{"formula": "ordered InSb₀.₅P₀.₅", "sg": "I4̄2d", "case": "tin-on-indium substitution", "xc": "a hydrogen-like model (on r2SCAN+rVV10's band mass)", "remark": "a hydrogen-like estimate", "deepest defect level from the nearest band edge (HSE06) [eV]": 0.00, "Sn donor level below the conduction band minimum (HSE06) [eV]": 0.00}
{"formula": "Ba4SrO5", "sg": "I4/m", "case": "F on O's site", "xc": "a hydrogen-like model (on r2SCAN's band mass)", "remark": "a hydrogen-like estimate", "deepest defect level from the nearest band edge (HSE06) [eV]": 0.00, "E_C − E_D of the dopant (HSE06) [eV]": 0.00}
{"formula": "luzonite-type In₀.₂₅Ga₀.₇₅P", "case": "silicon-on-gallium substitution", "xc": "a hydrogen-like model (on r2SCAN's band mass)", "remark": "a hydrogen-like estimate", "deepest defect level from the nearest band edge (HSE06) [eV]": 0.02, "Si donor level below the conduction band minimum (HSE06) [eV]": 0.02}
{"formula": "Cr₂Li₂O₇", "sg": "C2/c", "case": "fluorine-on-oxygen substitution", "xc": "the study of a defect in HSE06 (on r2SCAN's structures)", "deepest defect level from the nearest band edge (HSE06) [eV]": 1.62, "E_C − E_D of the dopant (HSE06) [eV]": 2.19}
{"formula": "β-Ga2O3", "sg": "C2/m", "case": "F on O's site", "xc": "a hydrogen-like model (on r2SCAN's band mass)", "remark": "a hydrogen-like estimate", "deepest defect level from the nearest band edge (HSE06) [eV]": 0.03, "E_C − E_D of the dopant (HSE06) [eV]": 0.03}
{"formula": "Ga₃In₂Na₅O₁₀", "sg": "I4̄", "case": "hydrogen interstitial defect", "xc": "a hydrogen-like model (on r2SCAN+rVV10's band mass)", "remark": "a hydrogen-like estimate", "deepest defect level from the nearest band edge (HSE06) [eV]": 0.09, "HSE06 donor level of H_i below the conduction band minimum [eV]": 0.09}
{"formula": "Zn3Mo2O9", "sg": "P21/m", "case": "In on Zn's site", "xc": "the study of a defect in HSE06 (with r2SCAN's lattice and size correction)", "deepest defect level from the nearest band edge (HSE06) [eV]": 0.91, "In donor level below the conduction band minimum (HSE06) [eV]": 0.91}
{"formula": "β′-MoO₃", "case": "hydrogen interstitial defect", "xc": "the study of a defect in HSE06 (with r2SCAN's lattice and size correction)", "deepest defect level from the nearest band edge (HSE06) [eV]": 0.02, "HSE06 donor level of H_i below the conduction band minimum [eV]": 0.02, "HSE06 defect formation energy of interstitial hydrogen in the +1 charge state (Fermi level at the VBM, H₂ gas reservoir) [eV]": -2.57}
{"formula": "cubic InN", "case": "tin-on-indium substitution", "xc": "a hydrogen-like model (on r2SCAN's band mass)", "remark": "a hydrogen-like estimate", "deepest defect level from the nearest band edge (HSE06) [eV]": 0.01, "Sn donor level below the conduction band minimum (HSE06) [eV]": 0.01}
{"formula": "ordered Mg₀.₅Cd₀.₅S", "sg": "I4̄2d", "case": "chlorine-on-sulfur substitution", "xc": "a hydrogen-like model (on r2SCAN+rVV10's band mass)", "remark": "a hydrogen-like estimate", "deepest defect level from the nearest band edge (HSE06) [eV]": 0.06, "Cl donor level below the conduction band minimum (HSE06) [eV]": 0.06}
{"formula": "Sc₂GeS₄", "sg": "Pnma", "case": "hafnium-on-scandium substitution", "xc": "the study of a defect in HSE06 (with r2SCAN's lattice and size correction)", "deepest defect level from the nearest band edge (HSE06) [eV]": 0.21, "Hf donor level below the conduction band minimum (HSE06) [eV]": 0.21}
{"formula": "Lu₂SeS₂", "sg": "Fddd", "case": "chlorine-on-sulfur substitution", "xc": "a hydrogen-like model (on r2SCAN+rVV10's band mass)", "remark": "a hydrogen-like estimate", "deepest defect level from the nearest band edge (HSE06) [eV]": 0.03, "Cl donor level below the conduction band minimum (HSE06) [eV]": 0.03}
{"formula": "Bi₈La₁₀O₂₇", "sg": "P1", "case": "tin-on-lanthanum substitution", "xc": "the study of a defect in HSE06 (in r2SCAN's lattice)", "deepest defect level from the nearest band edge (HSE06) [eV]": 0.34, "Sn donor level below the conduction band minimum (HSE06) [eV]": 0.34}
{"formula": "AlZnAsS", "sg": "R3m", "case": "hafnium-on-aluminum substitution", "xc": "the study of a defect in HSE06 (with r2SCAN's lattice and size correction)", "deepest defect level from the nearest band edge (HSE06) [eV]": 0.24, "Hf donor level below the conduction band minimum (HSE06) [eV]": 0.24}
{"formula": "GaNdSrO₄", "sg": "Pnma", "case": "hafnium-on-gallium substitution", "xc": "a hydrogen-like model (on r2SCAN's band mass)", "remark": "a hydrogen-like estimate; 4f levels left out", "deepest defect level from the nearest band edge (HSE06) [eV]": 0.05, "Hf donor level below the conduction band minimum (HSE06) [eV]": 0.05}
{"formula": "VNb₉O₂₅", "sg": "I4̄", "case": "fluorine-on-oxygen substitution", "xc": "a hydrogen-like model (on r2SCAN's band mass)", "remark": "a hydrogen-like estimate", "deepest defect level from the nearest band edge (HSE06) [eV]": 0.00, "E_C − E_D of the dopant (HSE06) [eV]": 0.00}
{"formula": "W₂Li₂O₇", "sg": "P1̄", "case": "magnesium-on-lithium substitution", "xc": "the study of a defect in HSE06 (on r2SCAN's structures)", "deepest defect level from the nearest band edge (HSE06) [eV]": 0.96, "E_C − E_D of the dopant (HSE06) [eV]": 0.96}
{"formula": "CaSr₂O₃", "sg": "P3̄m1", "case": "lanthanum-on-strontium substitution", "xc": "the study of a defect in HSE06 (in r2SCAN+rVV10's lattice)", "deepest defect level from the nearest band edge (HSE06) [eV]": 0.11, "La donor level below the conduction band minimum (HSE06) [eV]": 0.11}
{"formula": "V₃NbO₁₀", "sg": "P4̄m2", "case": "fluorine-on-oxygen substitution", "xc": "the study of a defect in HSE06 (in r2SCAN+rVV10's lattice)", "deepest defect level from the nearest band edge (HSE06) [eV]": 0.46, "E_C − E_D of the dopant (HSE06) [eV]": 0.46}
{"formula": "ordered CdSe₀.₂S₀.₈", "sg": "R3m", "case": "bromine-on-sulfur substitution", "xc": "a hydrogen-like model (on r2SCAN's band mass)", "remark": "a hydrogen-like estimate", "deepest defect level from the nearest band edge (HSE06) [eV]": 0.02, "Br donor level below the conduction band minimum (HSE06) [eV]": 0.02}
{"formula": "sphalerite-type CdSe", "case": "chlorine-on-selenium substitution", "xc": "a hydrogen-like model (on r2SCAN+rVV10's band mass)", "remark": "a hydrogen-like estimate", "deepest defect level from the nearest band edge (HSE06) [eV]": 0.01, "Cl donor level below the conduction band minimum (HSE06) [eV]": 0.01}
{"formula": "β-NaFeO2-type ZnGeN₂", "case": "tellurium-on-nitrogen substitution", "xc": "a hydrogen-like model (on r2SCAN's band mass)", "remark": "a hydrogen-like estimate", "deepest defect level from the nearest band edge (HSE06) [eV]": 0.03, "Te donor level below the conduction band minimum (HSE06) [eV]": 0.03}
{"formula": "VPbO₃Cl", "sg": "Pnma", "case": "fluorine-on-oxygen substitution", "xc": "the study of a defect in HSE06 (on r2SCAN+rVV10's structures)", "deepest defect level from the nearest band edge (HSE06) [eV]": 0.94, "E_C − E_D of the dopant (HSE06) [eV]": 0.94}